Simulation summary

MACE-MPA-0 (machine-learned potential) predicts that Co2MoTa (space group Cmmm) (remark: without LO-TO splitting) has an ω_max(Γ) of 206 cm^-1.
HSE06 gives Al3Ga3InP4Sb3 (space group Cm) (+3% biaxial strain in the (001) plane) a calculated band gap of 0.9 eV.